DFT results

Crystal & Space group & Functional & Remark & Result \\
\hline
Li4Fe3Sb(PO4)4 & P1 & r2SCAN+U & - & depth of the other spin channel's band edge below the valence band maximum 0.20 eV; energy separation between the spin-up and spin-down conduction band minima 1.15 eV \\
SrEuMnSe$_3$ & Cmcm, No. 63 & r2SCAN+rVV10 & - & energy above the ground-state hull 67 meV atom⁻¹; E$_{coh}$ 4.48 eV atom⁻¹; ρ 5.42 g cm⁻³ \\
TiPtGa$_2$ & Cmcm, No. 63 & r2SCAN & - & abs. cross section per particle volume (small sphere in water, 400–700 nm) 12 μm²/μm³; abs. cross section per particle volume (small sphere in water, 700–1350 nm) 4.4 μm²/μm³ \\
As4 K2 Na2 Rb1 & C2/m & r2SCAN+rVV10 & - & shortest As–As distance 2.43 angstrom; nearest-neighbour Na–As distance 2.98 angstrom; nearest-neighbour K–As distance 3.36 angstrom; nearest-neighbour Rb–As distance 3.67 angstrom \\
NiPtZn$_3$Sn$_2$ & P6$_3$/mmc, No. 194 & r2SCAN & - & mean Bader charge on nickel atoms -0.51 e; mean Bader charge on platinum atoms -1.25 e; mean Bader charge on zinc atoms 0.21 e; mean Bader charge on tin atoms 0.57 e \\
triclinic C6H6NO8PrS & P-1 & r2SCAN+rVV10 & - & C 2p orbital occupancy per atom 2.7; DOS-weighted average of E − E$_{VBM}$ over occupied C 2p states -5.10 eV; O 2p orbital occupancy per atom 4.8; DOS-weighted average of E − E$_{VBM}$ over occupied O 2p states -3.14 eV; S 3p orbital occupancy per atom 1.2; DOS-weighted average of E − E$_{VBM}$ over occupied S 3p states -6.56 eV \\
C$_9$H$_9$Br$_3$N$_2$O$_3$ & P-1, No. 2 & r2SCAN+rVV10 & - & dE_g/dP -76.5 meV/GPa; calculated band gap volume deformation potential 0.92 eV; calculated derivative of the smallest direct gap with respect to ln V 0.68 eV; incompressibility K 12.0 GPa \\
Ca$_2$GaSn$_2$ & C2/m, No. 12 & r2SCAN & - & mean Bader charge on calcium atoms 1.35 e; mean Bader charge on gallium atoms -0.48 e; mean Bader charge on tin atoms -1.11 e \\
Cs2KAlAs2 & Ibam & r2SCAN+rVV10 shifted to the HSE06 gap & - & calculated offset of the absorption onset above the band gap 0.41 eV; photon energy hν at the 10 per micron onset of direct absorption 2.46 eV; direct absorption coefficient at 589 nm 3.4 per μm; maximum theoretical PV efficiency for a 0.5-micrometer-thick absorber (direct absorption only) 17.6 % \\
Y$_4$Co$_4$Ga & C2/m, No. 12 & r2SCAN & - & mean atomic volume 20 A^3/atom \\
TmNi4Au & F-43m & r2SCAN & - & G 77.2 GPa; Young modulus 201 GPa; Poisson's ratio ν 0.30; ρ 12.3 g cm⁻³; incompressibility K 168 GPa; universal elastic anisotropy index 0.04 \\
Tm$_6$CoBi$_2$ & P-62m, No. 189 & r2SCAN+rVV10 & - & local magnetic moment on Co excluding 4f moments 1.14 μ_B \\
TlInAl$_2$Cl$_8$ & R-3, No. 148 & r2SCAN+rVV10 & - & CBM effective mass 1.30 m₀ \\
ZrSnPo & P4/nmm, No. 129 & r2SCAN+rVV10 & - & Fermi-level density of states g(E$_F$) in the presence of SOC 0.18 per eV per atom \\
Nb$_2$Fe$_3$Ga & P6$_3$/mmc, No. 194 & r2SCAN & - & mean atomic volume 14 A^3/atom \\
Y$_5$GeTe$_5$ & C2/m, No. 12 & r2SCAN+rVV10 & - & interband contribution to ε$_2$ at 0.5 eV 2.8; interband contribution to ε$_2$ at 0.75 eV 1.5; interband contribution to ε$_2$ at 1 eV 1.9; interband contribution to ε$_2$ at 1.25 eV 1.6; interband contribution to ε$_2$ at 1.5 eV 4.4; interband contribution to ε$_2$ at 2 eV 5.3 \\
V2Ni3Pd & Pmm2 & r2SCAN & - & mean atomic volume 12 A^3/atom \\
P2 Pr1 Ru2 & I4/mmm & r2SCAN & metallic, and in good metals electrons carry most of the heat & K/G 1.69; longitudinal sound velocity 5.29 km s⁻¹; transverse wave speed c$_T$ 3.04 km s⁻¹; average sound velocity 3.38 km s⁻¹; θ$_D$ 389 K; κ$_{min}$ 0.95 W/m·K \\
C$_{12}$H$_{14}$N$_2$O & P2$_1$, No. 4 & r2SCAN+rVV10 & - & C46 1.0 GPa \\
Ca$_2$Pd$_6$InB & C2/m, No. 12 & r2SCAN & - & nearest-neighbour Pd–B distance 2.07 angstrom; nearest-neighbour Pd–In distance 2.68 angstrom; nearest-neighbour Ca–Pd distance 3.00 angstrom \\
K1 P1 S1 Se2 & Immm & r2SCAN+rVV10 & - & CBM effective mass 0.72 m₀ \\
BiSc(BO$_3$)$_2$ & R-3, No. 148 & r2SCAN & - & CBM effective mass 1.10 m₀ \\
Cs$_2$KCa$_2$Br$_7$ & I4/mmm, No. 139 & r2SCAN+rVV10 & - & calculated energy band gap 4.8 eV \\
Nd$_2$NiB$_{10}$ & Pbam, No. 55 & r2SCAN & - & Nd 5d contribution to N(E$_F$) in states per eV per Nd atom 0.30; Ni 3d contribution to N(E$_F$) in states per eV per Ni atom 0.43; B 2p contribution to N(E$_F$) in states per eV per B atom 0.095 \\